DFT results

HSE06 on r²SCAN geometries gives a Zn atom (bonded to 4 O at 1.90 to 2.26 Å) in amorphous In-Ga-Zn oxide (In:Ga:Zn = 1:1:2) (defect-free, quenched sample 4) (remark: such values missed their lab check; a learned potential made the glass) a ⁶⁷Zn quadrupolar coupling constant C_Q of 38.0 MHz.
ωB97M-V//PBE0-D3(BJ) gives the gas-phase reaction B(NH2)2(NMe2) → B(NH2)(NMe2) + NH2 (remark: not checked against measurements) a bond-breaking enthalpy at 298 K of 523.1 kJ mol⁻¹, a Gibbs free energy of reaction at 298 K and 1 bar of 473 kJ mol⁻¹, a Gibbs free energy of reaction at 500 K and 1 bar of 438 kJ mol⁻¹ and a Gibbs free energy of reaction at 700 K and 1 bar of 404 kJ mol⁻¹.
B3LYP-D4/C-PCM predicts that the third transition state in the aqueous cleavage of the Si-N bond of Si(OSiH3)3-NHSiH3 (a cluster model of silicon oxynitride) by HF2⁻ (3 further explicit waters, etchant at 1 mol/L, associative path; at this point: Si-N breaks) has a Si–N_LG distance (LG: leaving group) of 2.440 angstrom and a magnitude of the unstable-mode frequency of 173 1/cm.
r²SCAN+rVV10 predicts that non-polar orthorhombic (Pbcn) Hf0.75Zr0.25O2 with uncompensated vacancies on 1.56% of the O sites (zero stress, one Hf24Zr8O63 special quasirandom structure (SQS)) has a volume per cation site of 36.25 Å³.
B2GP-PLYP-D3(BJ)//ωB97X-D3(BJ) gives the gas-phase ion-pair formation e⁻ + Mo(C6H6)2 → Mo(C6H6)⁻ + C6H6⁺ + e⁻ (remark: not checked against measurements) a thermochemical onset at 0 K of 12.36 eV.
r²SCAN+rVV10 predicts that an unsupported MgO(210) film (NaCl structure, Fm-3m, 26 cation layers) (pristine surface) (remark: not checked against measurements) has a cation layer 13–14 spacing (surface layer = 1, avg. of both sides) of 0.936 angstrom.
r2SCAN meta-GGA predicts that Si-terminated C54 TiSi2(010) roughened by 0.5 monolayer of its own atoms on random lattice sites (mean of 2 samples, cut with its top layer 0.72 Å above the next (Ti) layer, 163 Å² surface cell, with a the shortest axis and c the longest) (remark: not checked against measurements; the bare face reconstructs in this cell) has a k∥-conserving fraction of electron reflection of 0.35 and a fraction of electrons reflected into a different band of 0.54.
r2SCAN meta-GGA predicts that H interstitial in amorphous In-Ga-Zn-O (In:Ga:Zn = 3:1:2) (q = -1, hydroxyl with O–Ga = 1.91 Å and O–Zn = 2.02 Å, next O at 1.69 Å from H) (remark: a learned potential made the glass; this method's wavenumbers just missed their lab check) has a harmonic O-H stretching frequency of 3229 1/cm, a R_O-H of 0.989 angstrom and a net charge on H by Bader partitioning of 0.61 e.